the reaction [Mg(C₃H₂O₄)(H₂O)₄](aq) ⇌ [Mg(C₃H₂O₄)(OH)(H₂O)₃]⁻(aq) + H⁺(aq) (ligand, in any protonation state: malonate) was studied in ωB97M-V/SMD//B3LYP-D4 with 12 explicit outer waters (remark: this method missed its lab check; the method's mean absolute error on like measurements is 1.6 log units), where its pK_a at 25 °C equals 9.9 and its ΔG°_rxn(25 °C) equals 56.6 kJ mol⁻¹.
Within PBE0-D3(BJ)/SMD//B3LYP-D4 with no outer waters and a literature proton hydration energy, [Sn(C₆H₄O₂)(H₂O)₂] = [Sn(C₆H₄O₂)(OH)]⁻ + H₂O + H⁺ in water (ligand, in any protonation state: catecholate) (remark: the same calculation in ωB97M-V/SMD missed its lab check; the method's mean absolute error on like measurements is 4.1 log units) is found to have a pK_a at 25 °C of 6.6.
the acid–base equilibrium [Cr(C₂H₈N₂)(H₂O)₄]³⁺ ⇌ H⁺ + [Cr(C₂H₈N₂)(OH)(H₂O)₃]²⁺ in aqueous medium (ligand, in any protonation state: ethylenediamine) was studied in r²SCAN-D4/SMD//B3LYP-D4 with no outer waters and a literature proton hydration energy (remark: the same calculation in ωB97M-V/SMD missed its lab check; the method's mean absolute error on like measurements is 4.0 log units), where its pK_a at 25 °C equals -3.1.
Within r²SCAN-D4/SMD//B3LYP-D4 with 12 explicit outer waters, the reaction [Fe(C₂O₄)(H₂O)₄](aq) ⇌ [Fe(C₂O₄)(OH)(H₂O)₃]⁻(aq) + H⁺(aq) (ligand, in any protonation state: oxalate) (remark: the same calculation in ωB97M-V/SMD missed its lab check; the method's mean absolute error on like measurements is 2.6 log units) is found to have a pK_a at 25 °C of 4.4.
Within LC-ωPBE-D3(BJ)/SMD//B3LYP-D4 with no outer waters and a literature proton hydration energy, Pb(C₅H₇O₂)(H₂O)₃+ = Pb(C₅H₇O₂)(OH) + 2 H₂O + H+ (aqueous) (ligand, in any protonation state: acetylacetonate) (remark: the same calculation in ωB97M-V/SMD missed its lab check; the method's mean absolute error on like measurements is 4.1 log units) is found to have a pK_a at 25 °C of 7.6.
Within ωB97M-V/C-PCM//B3LYP-D4 with no outer waters and a literature proton hydration energy, the aqueous deprotonation step [Te(C₆H₅O₇)(OH)₄]⁻ → [TeO(C₆H₅O₇)(OH)₃]²⁻ + H⁺ (ligand, in any protonation state: citrate) (remark: the same calculation in ωB97M-V/SMD missed its lab check) is found to have a pK_a at 25 °C of 2.8.
aqueous H⁺ dissociation ([Ag(C₃H₃O₄)(H₂O)₃] = [Ag(C₃H₂O₄)(H₂O)]⁻ + 2 H₂O + H⁺) (ligand, in any protonation state: malonate) was studied in ωB97M-V/SMD//B3LYP-D4 with 12 explicit outer waters (remark: this method missed its lab check; the method's mean absolute error on like measurements is 1.6 log units), where its pK_a at 25 °C equals 3.1 and its ΔG°_rxn(25 °C) equals 17.8 kJ mol⁻¹.
Within r²SCAN-D4/SMD//B3LYP-D4 with 12 explicit outer waters, the loss of H⁺ from [Ru(C₂H₄NO₂)(H₂O)₄]⁺ to give [Ru(C₂H₄NO₂)(OH)(H₂O)₃] in water (ligand, in any protonation state: glycinate) (remark: the same calculation in ωB97M-V/SMD missed its lab check; the method's mean absolute error on like measurements is 2.6 log units) is found to have a pK_a at 25 °C of 6.6.